Calculated properties

formula & space group & theory & remark & net moment [μB per atom] \\
\hline
monoclinic palladium scandium telluride PdScTe$_3$ & C2/m & r²SCAN+rVV10 & - & 0.00 \\
Ba2Y2S5 & Pmc21 & r2SCAN & - & 0.00 \\
monoclinic Be$_2$VP$_2$O$_8$ & P2$_1$/c & r²SCAN+U & - & 0.00 \\
ZrRe2B3 & Cmcm & r2SCAN & - & 0.00 \\
tetragonal rubidium rhodium fluoride Rb$_3$Rh$_4$F$_{16}$ & P-4m2 & r2SCAN & - & 0.04 \\
trigonal Zr$_2$GeO$_2$ & P-3m1 & r2SCAN & - & 0.00 \\
Ba4P2Te & I-42d & r²SCAN+rVV10 & - & 0.00 \\
tetragonal zirconium niobium molybdenum nitride ZrNbMoN$_2$ & P4/nmm & r2SCAN & - & 0.00 \\
rhombohedral lithium zinc scandium sulfide LiZn$_2$ScS$_4$ & R3m & r2SCAN & - & 0.00 \\
PtAu2O5 & Pmma & r2SCAN & the magnetic order is undecided & 0.04 \\
tetragonal chromium manganese gallium carbide Cr$_2$MnGaC & P4/mmm & r2SCAN & - & 0.00 \\
triclinic titanium molybdenum selenide TiMo$_6$Se$_8$ & P-1 & r²SCAN+rVV10 & - & 0.00 \\
monoclinic InAg$_2$SbO$_6$ & Pc & r²SCAN+rVV10 & - & 0.00 \\
orthorhombic Nb$_4$BN$_2$ & Cmcm & r2SCAN & - & 0.00 \\
monoclinic PtSnO$_6$C & P2/m & r²SCAN+rVV10 & - & 0.00 \\
triclinic tantalum germanide Ta$_4$Ge & P1 & r2SCAN & - & 0.00 \\